According to GW (G₀W₀@PBEsol), B2 RhAl in Pm-3m (-2% biaxial strain in the (110) plane) has a density of electronic states g(E) within roughly 0.2 eV on either side of the Fermi level of 0.232 states/eV per atom and a Fermi velocity averaged over the Fermi surface of 5.701 10⁵ m/s.
At the r2SCAN+SOC level, PdRbCsCl4 in Pmmm (remark: doubtful) shows a harmonic average of the effective mass of holes over crystal directions of 4.528 mₑ.
At the HSE12+SOC level, WScMg2O6 in C2/m shows a density of electronic states g(E) within roughly 0.4 eV on either side of the Fermi level of 0.197 states/eV per atom.
According to PBEsol, Al2Ga5InO12 in P1 has a vt (polycrystal) of 3.624 km/s and a Debye characteristic temperature from elastic data of 559.6 K.